At the SCAN level, CuPt-ordered Ga0.5Al0.5As shows a V/N of 23 Å³ per atom.